r²SCAN+D3(BJ)-ATM run on SnSSe [C2/m, no. 12] finished: formation energy = -0.5 eV per atom
hybrid DFT (HSE06) run on Ag2CdSiS3Te [Cm, no. 8] finished: formation energy = -0.5 eV per atom
DFT (PBEsol) run on K2MgZrSeS3 [Pm, no. 6] finished: formation energy = -1.5 eV per atom
SOGGA run on MnGaAl2 [I4/mmm] (remark: doubtful: it includes the strain energy of another functional's geometry) finished: formation energy = -0.2 eV per atom
hybrid DFT (HSE06) run on BaPbFeNbO6 [F-43m, no. 216] finished: formation energy = -2.3 eV per atom
hybrid DFT (HSE06) run on Fe3Pt6Mn2Ni [C2/m] (remark: not the ground state; doubtful: the cell isn't fully relaxed) finished: formation energy = -0.6 eV per atom
MACE-MPA-0 (machine-learned potential) run on Ba2HfNbO6 [Fm-3m] finished: formation energy = -3.2 eV per atom
PET-MAD-S 1.6 (machine-learned potential) run on Fr2MgSeS [Ima2] finished: formation energy = -1.4 eV per atom
r²SCAN+SOC run on LaPtAuSi2 [P4/nmm, no. 129] (remark: doubtful: it includes the strain energy of another functional's geometry) finished: formation energy = -1.0 eV per atom
TM run on SrAu2AgAl2 [P-3m1, no. 164] (remark: doubtful: it includes the strain energy of another functional's geometry) finished: formation energy = -0.4 eV per atom
DFT (r2SCAN) run on Sr3LaMgIn3 [R3m, no. 160] finished: formation energy = -0.4 eV per atom
SOGGA run on Ca4Cu2S3O3 [C2, no. 5] (remark: doubtful: it includes the strain energy of another functional's geometry) finished: formation energy = -1.7 eV per atom
DFT (r2SCAN) run on ZrTi3Ta2Ge4 [Amm2, no. 38] finished: formation energy = -0.7 eV per atom
DFT (PBEsol) run on La4Hf3O12 [R-3, no. 148] finished: formation energy = -3.6 eV per atom
DFT (PBEsol) run on BaSr2Te2S [C2/c, no. 15] finished: formation energy = -1.9 eV per atom
DFT (r2SCAN) run on Y5GeTe4 [I4/m] finished: formation energy = -1.5 eV per atom
DFT (r2SCAN) run on hexagonal perovskite barium nickelate finished: formation energy = -2.0 eV per atom
hybrid DFT (HSE06) run on In8GaBi2 [Immm, no. 71] (remark: doubtful: it includes the strain energy of another functional's geometry) finished: formation energy = 0.0 eV per atom
r²SCAN+D3(BJ) run on ZrIBr2 [Cmcm, no. 63] finished: formation energy = -1.7 eV per atom
DFT (PBEsol) run on Y2Sc5N7 [C2/m, no. 12] finished: formation energy = -1.9 eV per atom
DFT (r2SCAN) run on Ti2WRh [P4/mmm, no. 123] finished: formation energy = -0.5 eV per atom
DFT (PBEsol) run on Co2Pt3Cu [P4/mmm, no. 123] finished: formation energy = -0.1 eV per atom
TM run on YTlSSe [P6_3mc, no. 186] (remark: doubtful: it includes the strain energy of another functional's geometry) finished: formation energy = -1.5 eV per atom
hybrid DFT (HSE06) run on Sr2NiCu3Si2 [P3m1, no. 156] (remark: doubtful: it includes the strain energy of another functional's geometry) finished: formation energy = -0.3 eV per atom